Computed values

Within HSE06 at r²SCAN's lattice, a B–Na defect pair (B_Si–Na_i) in low quartz (silica) (charge 0, C1 symmetry, local vibrational mode: the 3rd highest of 3, in a phonon gap) (remark: its lab check passed, but had no case like this; may lie within the host's longitudinal optical band) is found to have a harmonic frequency of 912 cm-1.